At the PET-OMat-S (machine-learned potential) level, Ti$_{3}$Co$_{3}$Ge$_{2}$Si (P-62m) shows an enthalpy of formation of -0.67 eV per atom.
At the PBEsol+D3(BJ) level, Ga8Te5Se3 (Pm) (Pm order with 36% unlike pairs) (remark: doubtful: it includes the strain energy of another functional's geometry) shows an enthalpy of formation of -0.33 eV per atom.
At the revTPSS level, Tl2PbMo2O8 (R-3m) (remark: doubtful: it includes the strain energy of another functional's geometry) shows an enthalpy of formation of -1.56 eV per atom.
According to rMS-RPBEl, PtPd2Tl (P4/mmm) has an enthalpy of formation of -0.12 eV per atom.
At the DFT-PBEsol level, AgAu2PSe4 (I-42m) shows an enthalpy of formation of 0.05 eV per atom.
At the DFT (LDA) level, Ga$_{4}$AlAsN$_{6}$ (R3) (remark: doubtful: it includes the strain energy of another functional's geometry) shows an enthalpy of formation of -0.56 eV per atom.
According to DFT-r2SCAN, Pb$_{7}$SnSe$_{8}$ (Fm-3m) has an enthalpy of formation of -0.65 eV per atom.
According to DFT (LDA), B$_{2}$AsN (R3m) (remark: doubtful: it includes the strain energy of another functional's geometry) has an enthalpy of formation of -0.09 eV per atom.
According to DFT-HSE06, V$_{5}$RuSi$_{2}$ (P-4m2) (remark: doubtful: it includes the strain energy of another functional's geometry) has an enthalpy of formation of -0.71 eV per atom.
At the SevenNet-0 (machine-learned potential) level, ζ-Mn$_{2}$N (Pbcn) shows an enthalpy of formation of -0.33 eV per atom.
At the DFT-HSE06 level, Ba2Ag2ZnO2S2 (I4/mmm) shows an enthalpy of formation of -1.50 eV per atom.
According to MACE-MPA-0 (machine-learned potential), NbIr (P2/m) has an enthalpy of formation of -0.50 eV per atom.
According to DFT-HSE06, BaWO$_{4}$ (Cmcm) (remark: doubtful: it includes the strain energy of another functional's geometry) has an enthalpy of formation of -2.57 eV per atom. Measurements on BaWO4 (I41/a) find a formation enthalpy of -407.7 kcal/mol (298 K).
At the DFT-HSE06 level, TaMo$_{6}$Cr (C2/m) (C2/m order) (remark: doubtful: it includes the strain energy of another functional's geometry) shows an enthalpy of formation of 0.11 eV per atom.
According to MACE-MPA-0 (machine-learned potential), Cr2CoGe (P4/mmm) has an enthalpy of formation of 0.01 eV per atom.
According to AM05, chalcopyrite CdSiAs$_{2}$ has an enthalpy of formation of -0.11 eV per atom. In experiments on it, the formation enthalpy is -74.5 kJ/mol.
At the PET-OMat-S (machine-learned potential) level, PtMo2Se2Te4 (P-6m2) (remark: doubtful: it includes the strain energy of another functional's geometry) shows an enthalpy of formation of -0.17 eV per atom.
According to MACE-MPA-0 (machine-learned potential), Ga4SbSe3 (I4/mmm) has an enthalpy of formation of -0.31 eV per atom.
At the DFT-PBEsol level, AuGaTe$_{2}$ (I-42d) shows an enthalpy of formation of -0.20 eV per atom.
At the r²SCAN+D3(BJ) level, ScSCl (Pmmn) shows an enthalpy of formation of -2.37 eV per atom.
At the DFT-HSE06 level, Na$_{2}$Hg$_{2}$CaBi$_{2}$ (R-3m) shows an enthalpy of formation of -0.38 eV per atom.
According to PET-MAD-S 1.6 (machine-learned potential), KAlS$_{2}$ (C2) has an enthalpy of formation of -1.51 eV per atom.
According to SCAN+rVV10, Ag$_{6}$GeSO$_{8}$ (I4$_{1}$/amd) has an enthalpy of formation of -0.92 eV per atom.
According to DFT-r2SCAN, BaRuSbO$_{6}$ (P312) has an enthalpy of formation of -1.90 eV per atom.